Computed values

Crystal  Symmetry  System  Theory  Remark  Result
ZnNi₂Mn  Fm-3m  neutral Ni vacancy defect (VNi), 32-atom cell  SOGGA  -  average DOS within approximately ±0.4 eV of the Fermi level 0.583 states/eV per atom; spin polarization around the Fermi energy -17.48 %; cell spin magnetic moment 34.11 μB; largest local magnetic moment (spin contribution) 3.462 μB
GaCoFeV  F-43m  neutral Ga vacancy defect (Va_Ga), 32-atom cell  GGA-PBEsol  -  average DOS within approximately ±0.4 eV of the Fermi level 0.866 states/eV per atom; spin polarization around the Fermi energy 28.92 %; cell spin magnetic moment 4.787 μB; largest local magnetic moment (spin contribution) 0.464 μB
Pd₂Ge  P31m  -  HSE  -  average DOS within approximately ±0.4 eV of the Fermi level 0.179 states/eV per atom
Ga₂NiRhLa  P4/nmm  -  MS-B86bl  -  average DOS within approximately ±0.4 eV of the Fermi level 0.573 states/eV per atom
AlMoTiC  P6₃mc  neutral C-on-Al antisite (CAl), 32-atom cell  GGA-PBEsol  -  average DOS within approximately ±0.4 eV of the Fermi level 0.459 states/eV per atom
Cu₆LaSi₂  P4/mmm  -  HSEsol  -  average DOS within approximately ±0.4 eV of the Fermi level 0.305 states/eV per atom
GaAu₂BaSi  P4/nmm  neutral Ba vacancy defect (VBa), 30-atom cell  vdW-DF-cx  -  average DOS within approximately ±0.4 eV of the Fermi level 0.502 states/eV per atom
Al₃Rh  P4₂/mnm  Fe incorporated on the Rh sublattice (FeRh), 1 in 8  HSE  -  average DOS within approximately ±0.4 eV of the Fermi level 0.207 states/eV per atom
Pd₄SrSi₂  P4₂/mnm  -  mTASK  -  average DOS within approximately ±0.4 eV of the Fermi level 0.400 states/eV per atom
PdAgTl2Cl6  Fm-3m  Zn substituting for Tl, 1 in 8  HSE  doubtful  average DOS within approximately ±0.4 eV of the Fermi level 0.293 states/eV per atom
Al₇Ag₂Mg₃  R-3m  -  HSE  -  average DOS within approximately ±0.4 eV of the Fermi level 0.286 states/eV per atom
W₃NbS₆Se₂  P3m1  neutral W vacancy defect (VW) (site 3 of 3), 48-atom cell  r2SCAN-L  -  average DOS within approximately ±0.4 eV of the Fermi level 0.367 states/eV per atom